DFT results

substitutional Cu on the Sc site at the Al3Sc(111)/Ru(0001) coincidence interface, A = 0.87 nm² per solute, coincidence lattice of 3:13 surface meshes, azimuthal rotation 16.1°, Ru strained by 2.7% and 2.7% by r2SCAN (remark: not checked against measurements; an idealized interface, with no sites tried inside the Ru; the conductor would break within itself first) -> energy to move a solute from a substitutional site in bulk Al3Sc to the Al3Sc fracture surface (negative if bound) -0.57 eV